Calculations on hydrolytic Si–O cleavage facilitated by aqueous H$_2$PO$_4$⁻ in a Si(OSiH$_3$)$_2$F-OSiH$_3$ cluster representing SiO$_2$ (with 3 extra explicit water molecules and 1 M etchant, via an associative route) with LC-ωPBE-D3(BJ)/SMD//B3LYP-D4 (remark: this method missed its lab check; the change with temperature is unreliable) yield a log10 of the Eyring rate per bond in s⁻¹ (80 °C, 1 mol/L of etchant) of 3.2 and a log10 of the Eyring rate per bond in s⁻¹ (160 °C, 1 mol/L of etchant) of 3.1.
With r²SCAN-D4/SMD//B3LYP-D4, we obtain for the aqueous cleavage of the Si-N bond of Si(OSiH3)2(NH2)-NHSiH3 (a cluster model of silicon oxynitride) by water (3 further explicit waters, in pure water, associative path) (remark: this method missed its lab check; the change with temperature is unreliable; ωB97M-V's Si-N barriers are far below those from measured etch rates) a log10 of the Eyring rate per bond in s⁻¹ (80 °C, in pure water) of 1.2 and a log10 of the Eyring rate per bond in s⁻¹ (160 °C, in pure water) of 1.3.
With r²SCAN-D4/SMD//B3LYP-D4, we obtain for aqueous Si-N acid hydrolysis of SiF$_3$-NHSiH$_3$ (SiN cluster model) with H$_3$O⁺ (with 3 extra explicit water molecules and 1 M etchant, via an associative route) (remark: this method missed its lab check; the change with temperature is unreliable; probably too high, as the hydronium must stay beside the bond; ωB97M-V's Si-N barriers are far below those from measured etch rates) a log10 of the Eyring rate per bond in s⁻¹ (80 °C, 1 mol/L of etchant) of 4.0 and a log10 of the Eyring rate per bond in s⁻¹ (160 °C, 1 mol/L of etchant) of 3.7.
Calculations on aqueous acid attack by H$_3$O⁺ on cluster-modeled GaP (Ga(OH)$_2$(H$_2$O)-PH$_2$) with hydrolytic Ga-P bond rupture (no further explicit waters, etchant at 1 mol/L, hydrolysis) with DLPNO-CCSD(T)/CBS//B3LYP-D4 plus ωB97M-V/SMD solvation (remark: this method missed its lab check; the change with temperature is unreliable; the metal has fewer neighbors than in many solids, so may react far more easily than its film; the metal may hold too few waters; with so few waters the separated reactants lie too high, so the etchant seems too reactive; ωB97M-V's barriers on metals are below measured ones) yield a log10 of the Eyring rate per bond in s⁻¹ (80 °C, 1 mol/L of etchant) of 0.0 and a log10 of the Eyring rate per bond in s⁻¹ (160 °C, 1 mol/L of etchant) of 2.3.